{"compound": "palladium", "space_group": "Cmcm", "method": "DFT-PBEsol", "orientationally averaged unscreened plasma frequency [eV]": 6.616, "ρ × λ (directional average) [10⁻¹⁶ Ω m²]": 4.107, "observed": "Pd (Fm-3m): plasma energy = 5.67 eV (from infrared Drude fit, optical)"}